anatase TiO2 (I41/amd), N on O's site, net spin 1 μB at charge +2 and 0 μB at charge +1, in a metastable form at charge +2 / r2SCAN + one-dimensional multiphonon theory with HSE06 coupling (remark: one charge is never the lowest (negative U); the host also self-traps holes; from an extrapolated curve; such values missed their lab check badly, and real capture can be far faster) / direct multiphonon capture cross-section at 300 K (hole capture at charge +1): 1.2e-16 cm²
the gas-phase oxidative addition CuCp + SiH4 → CuH(SiH3)Cp / transition-state theory with Eckart tunneling on r2SCAN-D4//ωB97X-D3(BJ) (remark: the same calculation in ωB97M-V missed its lab check on rates; part of the path wasn't followed, so the barrier may be higher; needs a change of spin, so may be far slower; may be far slower at low pressure; a path in another spin may be far faster) / log10 of the rate constant in cm³ molecule⁻¹ s⁻¹ (100 °C, triplet path, high-pressure limit): -27.2 / log10 of the rate constant in cm³ molecule⁻¹ s⁻¹ (200 °C, triplet path, high-pressure limit): -23.8 / log10 of the rate constant in cm³ molecule⁻¹ s⁻¹ (300 °C, triplet path, high-pressure limit): -21.6 / log10 of the rate constant in cm³ molecule⁻¹ s⁻¹ (400 °C, triplet path, high-pressure limit): -19.9
the reactant complex of the gas-phase ligand exchange Ni(acac)2 + Al(CH3)2Cl → Ni(acac)Cl + Al(acac)(CH3)2, triplet; acac: acetylacetonate / ωB97X-D3(BJ) / Al-O distance (bond that the reaction forms): 1.86 Å / Al-O Mayer bond order (bond that the reaction forms): 0.54
Ge(111):Cl (one Cl atop each top-layer Ge atom) at an added Cl coverage of 6.4 per nm², 1.25 nm² supercell / r2SCAN+rVV10 (remark: a rebuilt layer, which a real surface needn't reach) / number of broken back bonds in the cell: 18
cubic BN, Be_B–Hᵢ, charge 0, Cs symmetry, local vibrational mode: the highest of 2, mainly a stretch of N-H / r2SCAN (remark: rough, as the stretch pulls hard on its neighbours) / harmonic wavenumber: 3304 cm-1 / harmonic wavenumber (D in place of the defect's H): 2414 cm-1 / harmonic wavenumber (¹⁵N in place of ¹⁴N at an N 1.02 Å from the defect's H): 3297 cm-1
monoclinic ZrO₂(1̄11) hydroxylated with 2.3 terminal and 2.3 bridging OH plus 2.3 H₂O per nm², etch step HCl(g) → Cl (on 1 Zr) + H (on 1 O) (HCl splitting its H-Cl bond, starting over Zr and O), cell area 1.33 nm² / rev-vdW-DF2//r2SCAN+rVV10 (remark: not checked against measurements) / adsorption energy before reaction (negative if bound): -0.33 eV / reaction energy (from the separated reactants to the product): -1.32 eV / energy of the same dissociation (from the separated reactants to its lowest product found, which may be bonded otherwise than in the equation): -1.38 eV
phosphorus-doped ZnSe (F-43m) with a dopant concentration of 6.9×10²⁰ atoms/cm³ (3.12% of the selenium replaced), regularly spaced neutral dopants, constrained to the pristine r2SCAN cell, no SO coupling / LAK on r2SCAN geometries (remark: not checked against measurements) / Fermi level below the valence band edge: 0.118 eV / Fermi level below the conduction band edge: 2.388 eV
Ti₂N (P4₂/mnm, No. 136), cadmium diffusing by the vacancy mechanism, Ti-site substitutional–vacancy pair, vacancy also on the Ti site / optB86b-vdW on r2SCAN geometries (remark: the same calculation in r2SCAN missed its lab check) / activation energy of diffusion at a fixed vacancy concentration: 1.25 eV
amorphous Al₂O₃ with one added In atom, q = +1, mean over supercells / r2SCAN (remark: not checked against measurements; a learned potential made the glass; a lower path may be missing) / barrier to migrate 10 Å from its lowest site: 3.70 eV
the reaction Mo(NH3)(PF3)5* → Mo(NH2)(PF3)5* + H* on Mo/N-terminated β-Mo2N(001) / rev-vdW-DF2 (remark: this method puts whole depositions too far uphill) / reaction energy (each species adsorbed separately): -0.92 eV
α-cristobalite SiO2(101) with 4.9 single silanols per nm², band of the Hf-O stretch of O bonded to Ge and Hf (mixed with the skeletal bend at Ge bonded to four O; one mode per cell) at the reacting site after the step Ge-O-H* + Hf(NMe2)4 → Ge-O-Hf(NMe2)3* + HNMe2 (earlier: GeCl4 binds at O-H and loses Cl as HCl, then H2O replaces the grafted group's Cl with OH, releasing HCl (three times)), 1.6 nm² cell / PBEsol (remark: not checked against measurements; the product may have lower forms; less sure, as it couples to atoms that were held) / infrared intensity (per cell, field normal to the surface): 55 km/mol
lithium-doped ZnSe (F-43m) with a dopant concentration of 3.4×10²⁰ atoms/cm³ (1.56% of the zinc replaced), regularly spaced neutral dopants, constrained to the pristine r2SCAN cell, no SO coupling / LAK on r2SCAN geometries (remark: not checked against measurements) / Fermi level below the valence band edge (undoped host with as many holes in jellium): 0.089 eV
ZrO₂, tetragonal, S.G. P42/nmc, cation sites 6.25% La and 6.25% Ta, 0% biaxial strain relative to the polar phase's (001) plane, lowest-energy orientation for this phase, one Zr₂₈La₂Ta₂O₆₄ SQS cell / r2SCAN (remark: the same calculation in r2SCAN+rVV10 missed its lab check) / energy relative to the polar Pca21 film: 11.5 meV per formula unit
rutile SnO₂, point defect Sc_Sn, N↑ − N↓ equivalent to 2 μB at q = +1 and 1 μB at q = 0 / DD-r2SCAN + one-dimensional multiphonon theory with HSE06 coupling (remark: from an extrapolated curve; such values missed their lab check badly, and real capture can be far faster) / direct multiphonon capture cross-section at 300 K (hole capture at charge 0): 1.2e-14 cm²
W(110) (clean surface), Cl atom (bonded to Si, and to W of the surface) of intact adsorbed SiH2Cl2, adsorbed at an areal density of 0.88/nm² / RPBE ΔSCF on r2SCAN+rVV10 geometries (remark: not checked against measurements; at best metastable, as a reacted form is lower) / core-level Cl 2p3/2 binding-energy shift (relative to Cl bonded to Si in gaseous SiH2Cl2, after adding the adsorbate-free surface's work function): -2.76 eV
MgZnSe2 (P-4m2), Cl on Se's site, an ordered alloy / DD-RSH-CAM / distance from the Cl atom to its nearest neighbour, Mg (charge -1): 2.38 Å / displacement of the Cl atom from the lattice site (charge -1): 0.81 Å
SiON wet-etch step in which HF cleaves the Si-O bond of the model cluster Si(OH)₃-OSi(NH₂)₃ in water, associative attack at 1 molar etchant, with 3 more water molecules included explicitly / PBE0-D3(BJ)/SMD//B3LYP-D4 (remark: this method missed its lab check; the change with temperature is unreliable) / log10 of the Eyring rate per bond in s⁻¹ (80 °C, 1 mol/L of etchant): 5.5
alpha-Al2O3 (R-3c), C on O's site, net spin 0 μB at charge +6 and 1 μB at charge +5, in a metastable form at charge +5 / HISS (remark: it has rearranged away from the named sites; one charge is never the lowest (negative U); the same atoms are lower as another defect; an unsure charge correction; such values missed their lab check) / vertical emission energy if radiative (electron capture at charge +6): 4.06 eV / vertical photoionization energy (electron release from charge +5): 7.99 eV / vertical emission energy if radiative (hole capture at charge +5): 1.46 eV / vertical photoionization energy (hole release from charge +6): 5.38 eV
Ta₂C (P3̄m1, No. 164), point defect Ti_Ta / optB86b-vdW on r2SCAN geometries (remark: not checked against measurements) / solution energy (against bulk Ti and bulk Ta): -0.15 eV
Nb (Im3̄m, No. 229), Bᵢ migration, at the highest-energy saddle point for 3D diffusion, B coordinated by 4 Nb / r2SCAN / shortest B-Nb distance: 2.16 Å / distance of B from the nearest ideal Nb site: 1.86 Å / length of B's hop: 1.66 Å
cation–anion co-doped tetragonal Hf₀.₅Zr₀.₅O₂ (P42/nmc) with Al on 6.25% of cation sites and Cl on 3.12% of anion sites, zero external stress, random alloy modelled by one Hf₁₅Zr₁₅Al₂O₆₂Cl₂ SQS / r2SCAN+rVV10 (remark: the tetragonal cell is distorted, and is tetragonal only on average) / density: 7.891 g/cm³
TiN/o-Hf₀.₅Zr₀.₅O₂/TiN stack in short circuit ((001)-oriented Pca2_1 film, Ti-terminated (111) electrodes), 8 cation planes thick, ordered alloy, rock-salt TiN strained to fit the film, abrupt single-domain model, polarization counted from cubic fluorite, with Hf in place of all the outermost cations at its top interface, polarized toward the top interface / r2SCAN+rVV10 (remark: not checked against measurements; the reference film became distorted at an interface) / shift of the top interface's electron barrier from the stoichiometric interface's: 0.60 eV
wurtzite GaN (P6₃mc, No. 186), Li_Ga–S_N, charge +1, spin 1, about Cs symmetry, nucleus: Li with 3 N at 1.88 to 2.13 Å, 1 S at 2.29 Å and 1 Ga at 2.69 Å, part of the defect, 2.12 Å from the atom with the most spin / HSE06 (remark: rough, as it's sensitive to the k-mesh) / principal ⁷Li hyperfine value (smallest in size): 6.40 MHz / principal ⁷Li hyperfine value (middle in size): 9.36 MHz / principal ⁷Li hyperfine value (largest in size): 14.1 MHz
polar o-HfO₂ co-doped on the cation sublattice with Al (6.25%) and Mo (3.12%), mechanically free, single Hf₂₉Al₂MoO₆₄ SQS, monodomain, long axis as 1, polarization as 3, sign of P taken from the fluorite reference / r2SCAN+rVV10 (remark: not checked against measurements) / piezoelectric constant d33,f of a clamped film (along c): -4.69 pm/V
unmodified nickel (111), ordered monolayer of the phosphonic acid C8H19O3P (R-PO(OH)2 → RPO3H* + ½ H2, R = octyl), surface density 3.85 molecules per nm², 1 in each cell / BEEF-vdW on rev-vdW-DF2 geometries (remark: this kind of calculation missed its lab check; such changes were mostly too negative) / change in work function on coating: -1.00 eV
amorphous Si3N4 with 4.3 NH2 and 4.3 NH per nm², etch step (*N)2(*NH)Si(NH2) + HF(g) → (*N)(*NH)SiF(NH2) + *NH (HF breaking the Si-N back bond (to *N), with a neighbouring group of the surface as the proton's relay), at the Si that starts bonded to N at 1.71, N at 1.71, N at 1.81 and N at 1.85 Å, whose 1.85 Å bond breaks, 1.16 nm² cell / rev-vdW-DF2//r2SCAN+rVV10 (remark: not checked against measurements; its edge-sharing tetrahedra may be unusually reactive; one patch of a glass that a learned potential made; one site of one small amorphous model; the surface is metastable, as it has a lower form) / reaction energy (from the separated reactants to the product): -1.90 eV
Cu (Fm3̄m, No. 225), Ga impurity on the (111) surface, vicinal (332) face without reconstruction, 11.7 Å terraces separated by close-packed B ledges (triangular microfacets), one Ga solute per 7.6 Å of ledge, replacing an outermost-layer Cu atom at the foot of the ledge / PBEsol (remark: converged only to about 0.04 eV) / change in the work function from the clean surface's: 0.05 eV
CH₂C(O)CHC(O)O_ads on platinum (111) / r2SCAN+rVV10//rev-vdW-DF2 (remark: the same calculation in rev-vdW-DF2 missed its lab check) / formation energy (against CH4(g), H2O(g) and H2(g)): 5.99 eV
Si(100)-2×1 with the dangling bond of every dimer atom saturated by one F, etch step (*Si)2(*SiF)SiF + F2(g) → (*Si)2SiF2 + *SiF2 (F2 breaking the Si-Si dimer bond; doped with P; P in place of a subsurface Si, two bonds from the site), cell area 1.18 nm² / HSE06-D3(BJ)//r2SCAN+rVV10 (remark: a state is metallic, and so sensitive to the k-mesh; for very heavy doping, and the dopant's effect is uncertain by about 0.1 eV; its electronic state is in doubt; its k-points omit Γ, so the gap may be too wide) / computed gap of the thin slab with its surface states (after the step, with any gaseous product gone): 0.00 eV
MoCl₂F₄ + HCl → MoCl₃F₃ + HF (gas-phase protonolysis) / r2SCAN-D4//ωB97X-D3(BJ) (remark: the same calculation in ωB97M-V missed its lab check on transition metals' reaction enthalpies) / reaction enthalpy at 298 K: 24.8 kJ/mol
reaction Al(CH3CH(CH2)CH3)3* → Al(CH3CH(CH2)CH3)2* + CH3CH(CH2)CH3* on Al-terminated θ-CuAl2(001) precovered with 5.5 I per nm², supercell area of 1.83 nm² / rev-vdW-DF2 (remark: this method missed its lab check on clean surfaces' barriers; the surface itself rearranges; the layer rearranges into a higher form than its reference, and a lower one may exist; the search may have missed a lower arrangement of the layer; only an estimate, as no saddle converged) / energy of the transition state relative to the gas-phase reactant: -0.01 eV
bare NiSi(010), in the setting Pnma, whose b is the shortest axis, C atom (bonded to 2 H, C and Zn) of intact adsorbed ZnEt2, coverage 0.44 per nm² / RPBE ΔSCF on r2SCAN+rVV10 geometries (remark: its lab check passed, but had no case like this; the thin slab distorts; the surface is metastable, as it has a lower form; at best metastable, as a reacted form is lower) / core-level C 1s binding energy (from the Fermi level, calibrated to one measured line): 283.22 eV